| Formula | Symmetry | System | Theory | Remark | Result |
|---|---|---|---|---|---|
| amorphous Si3N4 with 4.3 NH2 and 4.3 NH per nm² | - | C atom (bonded to 3 H and N; C-N 1.48 Å; one of 7 alike) of intact adsorbed Hf(NMe2)4, coverage 0.86 per nm² | r2SCAN on r2SCAN+rVV10 geometries | one small patch, and a learned potential made the glass; the surface is metastable, as it has a lower form; a bond of the surface opens | Bader charge of C (ground state) 0.26 e; Bader charge of C (with the core hole, counting its charge) -0.82 e; adsorbate's gain of Bader electrons with the core hole (which overstates the charge transfer) 0.12; range of the initial-state C 1s shifts over the like atoms (highest less lowest) 0.34 eV |
| reaction Ru(PhEt)(chd)* → Ru(PhEt)* + chd* on Ru(0001) | - | PhEt: ethylbenzene, chd: 1,3-cyclohexadiene | r2SCAN+rVV10//rev-vdW-DF2 | this method puts whole depositions too far uphill | reaction energy (each species adsorbed separately) -2.41 eV |
| chlorine-passivated silicon (001) surface with 2×1 periodicity | - | reaction SiH4(g) + Cl* → H* + SiH3Cl(g) (exchange with a surface group; the two bonds swap partners) at a surface Ge atom next to Si, surface supercell of 2.36 nm² | RPBE//r2SCAN+rVV10 | not checked against measurements; includes a rearrangement after desorption; other bonds change too | overall barrier (largest rise from any state to a later one, desorption included) 2.05 eV |
| SiHFCl + H⁻ channel of DEA to gaseous SiH₂FCl | - | - | r2SCAN-D4//ωB97X-D3(BJ) | not checked against measurements | thermochemical threshold energy at 0 K 3.10 eV |
| single N-for-O substitution in an amorphous InGaZnO₄ model obtained by cooling at 3 K ps⁻¹ | - | O position with first-shell Ga at 1.84, 1.86 Å and In at 2.20 Å in the undefected host, E_F at the CB minimum, (1/2)N₂ and (1/2)O₂ as energy references | r2SCAN | a learned potential made the glass; not checked against measurements, and a related check on crystals missed; one site in one model; includes a lasting rearrangement of the glass | formation energy (charge +1) 5.74 eV |
| Ta | Im3̄m | impurity-diffusion jump of one antimony atom into a neighboring tantalum vacancy, d = 2.86 Å, Δ(x, y, z) = (0.5, 0.5, 0.5) in fractional coordinates | PBEsol | not checked against measurements | energy barrier 0.61 eV |
| hydrolysis of the B–F bond in [B(OH)₂F–F]⁻ by H2O in aqueous solution | - | 3 further explicit waters, in pure water, dissociative path | ωB97M-V/SMD//B3LYP-D4 | this method missed its lab check | Gibbs energy barrier at 25 °C (largest rise from the reactants or any minimum reached first) 58.0 kJ/mol; log10 of the Eyring rate per bond in s⁻¹ (25 °C, in pure water) 2.6 |
| amorphous In-Zn oxide (In:Zn = 1:3) | - | Zn atom (bonded to 4 O at 1.91 to 2.05 Å), defect-free, quenched sample 1 | HSE06 on r2SCAN geometries | such values missed their lab check; a learned potential made the glass | quadrupole coupling C_Q of ⁶⁷Zn 22.0 MHz |